Calculated properties

Formula	System	Method	Zn-O Wiberg bond order (bond to the leaving group)
second transition state in the aqueous cleavage of the Zn-O bond of Zn(OH)(H2O)2-OSn(OH)3 (a cluster model of an oxide of In, Ga, Zn or Sn, such as IGZO or ITO) by HF	3 further explicit waters, etchant at 1 mol/L, a path on which the metal first binds the new group; at this point: Zn-O breaks	ωB97M-V/SMD//B3LYP-D4	0.04